Simulation summary

| compound | symmetry | theory | result |
|---|---|---|---|
| cubic Al1 Ir1 Ni1 Sc1 | F4̄3m, #216 | r²SCAN | Fermi-level density of states 0.59 per eV per atom |
| orthorhombic Ca2 In1 Zn2 | Cmmm, #65 | r²SCAN | wavelength of the reflectance dip 460 nm; reflectance at the dip minimum 44 % |
| V4O5F7 | P1 | r²SCAN+U | C11 82.7 GPa; C12 1.6 GPa; C13 -9.3 GPa; C22 130 GPa; C23 42.3 GPa; C33 77.3 GPa |
| tetragonal Co1 Ir8 | I4/mmm, #139 | r²SCAN | shear modulus 214 GPa; E-modulus 532 GPa; Poisson ratio 0.25; ρ_calc 21.2 g cm⁻³; bulk modulus (K) 350 GPa; universal anisotropy index (5G_V/GR + KV/KR − 6) 0.18 |